Calculated properties

With LAK on r²SCAN geometries, we obtain for an O atom (bonded to 2 In and 1 Zn at 1.79 to 2.12 Å) in low-density a-InGaZnO4 (ρ = 5.53 g/cm³) (non-defective cell, melt-quench realization 3) (remark: such values missed their lab check; a learned potential made the glass) a quadrupole coupling C_Q of ¹⁷O of 4.47 MHz.